DFT results

At the r2SCAN molecular dynamics level, one impact of a neutral 25 eV He atom on pristine W(100) (incident along the normal, on a line that passes 0.46 Å from W at the top and 1.80 Å from W 1.5 Å below the top, slab at 0 K, depths below the host's highest atom, negative above it) (remark: one trajectory, not a mean) shows an instantaneous separation r between the projectile and its nearest neighbour at 13 fs of 2.21 angstrom, an instantaneous separation r between the projectile and its nearest neighbour at 16.9 fs of 2.63 angstrom, an instantaneous separation r between the projectile and its nearest neighbour at 20.8 fs of 2.76 angstrom, an instantaneous separation r between the projectile and its nearest neighbour at 22.7 fs of 3.05 angstrom and an instantaneous separation r between the projectile and its nearest neighbour at 26.6 fs of 3.89 angstrom.

At the r2SCAN molecular dynamics level, one impact of a neutral 35 eV Ar atom on free sheet of graphene (incident along the normal, aimed at a point 0.1 Å from the middle of the widest gap between the top atoms, on a line that passes 1.32 Å from C at the top and 1.36 Å from C at the top, slab at 0 K, depths below the host's highest atom, negative above it) (remark: one trajectory, not a mean) shows an instantaneous separation r between the projectile and its nearest neighbour at 62.7 fs of 3.27 angstrom, an instantaneous separation r between the projectile and its nearest neighbour at 85.6 fs of 3.45 angstrom and an instantaneous separation r between the projectile and its nearest neighbour at 108.9 fs of 3.84 angstrom.

At the r2SCAN molecular dynamics level, one impact of a neutral 14.3 eV Xe atom on pristine Pt(111) (incident at 45° from the normal, on a line that passes 0.92 Å from Pt at the top and 1.05 Å from Pt at the top, slab at 0 K, depths below the host's highest atom, negative above it) (remark: one trajectory, not a mean) shows an instantaneous separation r between the projectile and its nearest neighbour at 87.2 fs of 1.95 angstrom, an instantaneous separation r between the projectile and its nearest neighbour at 94.9 fs of 2.04 angstrom, an instantaneous separation r between the projectile and its nearest neighbour at 139.2 fs of 3.17 angstrom, an instantaneous separation r between the projectile and its nearest neighbour at 180.9 fs of 3.49 angstrom, an instantaneous separation r between the projectile and its nearest neighbour at 201.6 fs of 3.81 angstrom and an instantaneous separation r between the projectile and its nearest neighbour at 243.4 fs of 4.68 angstrom.

At the r2SCAN molecular dynamics level, one impact of a neutral 25 eV Ar atom on clean (-111) surface of monoclinic HfO2 (incident along the normal, aimed at a point 0.1 Å from the middle of the widest gap between the top atoms, on a line that passes 0.30 Å from O 2.0 Å below the top and 1.78 Å from Hf 1.5 Å below the top, slab at 0 K, depths below the host's highest atom, negative above it) (remark: one trajectory, not a mean) shows an instantaneous separation r between the projectile and its nearest neighbour at 35.3 fs of 1.73 angstrom, an instantaneous separation r between the projectile and its nearest neighbour at 55.5 fs of 1.97 angstrom, an instantaneous separation r between the projectile and its nearest neighbour at 68 fs of 2.30 angstrom, an instantaneous separation r between the projectile and its nearest neighbour at 80.2 fs of 2.51 angstrom, an instantaneous separation r between the projectile and its nearest neighbour at 102.2 fs of 3.31 angstrom and an instantaneous separation r between the projectile and its nearest neighbour at 113 fs of 3.72 angstrom.

According to r2SCAN molecular dynamics, one impact of a neutral 5 eV H atom on adsorbate-free buckled-dimer Si(100)-p(2×2) surface (incident along the normal, on a line that passes 1.79 Å from Si at the top and 0.84 Å from Si 1.4 Å below the top, slab at 0 K, depths below the host's highest atom, negative above it) (remark: one trajectory, not a mean) has an instantaneous separation r between the projectile and its nearest neighbour at 104.1 fs of 2.71 angstrom.

At the r2SCAN molecular dynamics level, one impact of a neutral 25 eV Ar atom on amorphous SiO2 with 1.4 free OH per nm² (incident along the normal, aimed at a point 0.1 Å from the middle of the widest gap between the top atoms, on a line that passes 0.78 Å from O 3.4 Å below the top and 1.48 Å from Si 3.7 Å below the top, slab at 0 K, depths below the host's highest atom, negative above it) (remark: one trajectory, not a mean; a learned potential made the glass) shows an instantaneous separation r between the projectile and its nearest neighbour at 34.4 fs of 1.91 angstrom, an instantaneous separation r between the projectile and its nearest neighbour at 47.3 fs of 2.13 angstrom, an instantaneous separation r between the projectile and its nearest neighbour at 137.3 fs of 2.57 angstrom, an instantaneous separation r between the projectile and its nearest neighbour at 183.8 fs of 2.68 angstrom, an instantaneous separation r between the projectile and its nearest neighbour at 213.8 fs of 2.18 angstrom and an instantaneous separation r between the projectile and its nearest neighbour at 258.8 fs of 3.27 angstrom.

At the r2SCAN molecular dynamics level, one impact of a neutral 25 eV Cl atom on pristine Cu(111) (incident along the normal, on a line that passes 0.71 Å from Cu at the top and 1.90 Å from Cu at the top, slab at 0 K, depths below the host's highest atom, negative above it) (remark: one trajectory, not a mean) shows an instantaneous separation r between the projectile and its nearest neighbour at 0.7 fs of 3.29 angstrom, an instantaneous separation r between the projectile and its nearest neighbour at 5.9 fs of 2.68 angstrom, an instantaneous separation r between the projectile and its nearest neighbour at 11 fs of 2.07 angstrom, an instantaneous separation r between the projectile and its nearest neighbour at 16.3 fs of 1.52 angstrom, an instantaneous separation r between the projectile and its nearest neighbour at 19.1 fs of 1.38 angstrom and an instantaneous separation r between the projectile and its nearest neighbour at 25.6 fs of 1.81 angstrom.

At the r2SCAN molecular dynamics level, one impact of a neutral 25 eV Ar atom on pristine Ru(0001) (incident along the normal, aimed at a point 0.1 Å from the highest Ru atom, on a line that passes 0.10 Å from Ru at the top and 1.48 Å from Ru 2.0 Å below the top, slab at 0 K, depths below the host's highest atom, negative above it) (remark: one trajectory, not a mean) shows an instantaneous separation r between the projectile and its nearest neighbour at 1.2 fs of 4.12 angstrom, an instantaneous separation r between the projectile and its nearest neighbour at 7.1 fs of 3.47 angstrom, an instantaneous separation r between the projectile and its nearest neighbour at 13 fs of 2.82 angstrom, an instantaneous separation r between the projectile and its nearest neighbour at 19 fs of 2.17 angstrom, an instantaneous separation r between the projectile and its nearest neighbour at 25.5 fs of 1.57 angstrom and an instantaneous separation r between the projectile and its nearest neighbour at 28.4 fs of 1.48 angstrom.